Cu2Ni3O2(TeO3)2 (R-3m, no. 166) by r2SCAN+U → rigidity modulus 24 GPa, elastic modulus 65 GPa
Mg6Ta10C15 (Im-3m, no. 229) by DFT-r2SCAN → rigidity modulus 173 GPa, elastic modulus 416 GPa
K24Mg3HgI32 (Pm-3m, no. 221) by r2SCAN+rVV10 → rigidity modulus 7 GPa, elastic modulus 17 GPa
Zn2NHF2 (Cc, no. 9) by DFT-r2SCAN → rigidity modulus 11 GPa, elastic modulus 28 GPa
AgGa5S8 (P-42m) by r2SCAN+rVV10 → rigidity modulus 23 GPa, elastic modulus 59 GPa
In2TeSe2 (I4_1md, no. 109) by r2SCAN+rVV10 → rigidity modulus 12 GPa, elastic modulus 29 GPa
Mg2CdTeSe2 (Imm2, no. 44) by DFT-r2SCAN → rigidity modulus 16 GPa, elastic modulus 43 GPa
Li2FeCrO4 (Imma, no. 74) by r2SCAN+U → rigidity modulus 87 GPa, elastic modulus 216 GPa
In5Os(BO3)6 (P-3, no. 147) by DFT-r2SCAN → rigidity modulus 77 GPa, elastic modulus 202 GPa
ZrIrPt2 (P4/mmm) by DFT-r2SCAN → rigidity modulus 127 GPa, elastic modulus 326 GPa
KZr4N5 (R-3m) by DFT-r2SCAN → rigidity modulus 100 GPa, elastic modulus 251 GPa
CsCuSnSe3 (C2/c, no. 15) by r2SCAN+rVV10 → rigidity modulus 10 GPa, elastic modulus 26 GPa